GLLB-SC gives 3R-molybdenum(IV) telluride a me* of 0.55 m_0.
DFT (LDA) gives GaBNP in P3m1, #156 (remark: doubtful: it includes the strain energy of another functional's geometry) a formation energy per atom of -0.5 eV/atom.
DFT-PBEsol gives PtZnSn8 in C222 (on the lattice of NiZnSn8) a density of states N(E) averaged over approximately EF ± 0.2 eV of 0.457 states/eV per atom.
DFT (LDA) predicts that InAl₃N₄ in Pm3̄m, #221 (uniaxially strained by -3% along [110], zero transverse strain) (remark: without LO-TO splitting) has a highest-frequency Γ mode without LO–TO splitting of 812 1/cm.
DFT-PBEsol predicts that CsCl-type caesium auride (at a pressure of 1 GPa) has a me* of 0.20 m_0.
DFT-PBEsol predicts that CsCl-type RuTi (biaxially strained by -1.6% in the (110) plane) has a density of states N(E) averaged over approximately EF ± 0.2 eV of 0.267 states/eV per atom, a Fermi-surface average of vF of 6.791 10⁵ m/s, a strain energy of 9.644 meV per atom and an average of the two in-plane principal stresses (tension taken as positive) of -6.974 GPa.
SCAN gives Ir₂Sr in Fd3̄m, #227 (biaxially strained by -1% in the (001) plane) a density of states N(E) averaged over approximately EF ± 0.2 eV of 1.007 states/eV per atom.
vdW-DF-cx gives GeSi₃C₆ in R3m, #160 (remark: doubtful) a density of states N(E) averaged over approximately EF ± 0.2 eV of 0.169 states/eV per atom.
HSE06@PBE gives zinc(II) chloride (ZnCl₂) in R3̄m, #166 (at a pressure of 1 GPa) a calculated lowest direct bandgap of 5.776 eV.
DFT-PBE predicts that AgW₄Ta₃ in Pm, #6 has a calculated bandgap of 0.0 eV.
DFT-PBEsol gives ZnMgTe₂ in R3m, #160 (uniaxially strained by -1% along [112̄0]) a mean atomic volume of 30 Å³/atom.
DFT-PBEsol predicts that Hf2NbO6 in P-3m1 (+1.5% uniaxial strain along [1-100]) has a calculated bandgap of 0.0 eV.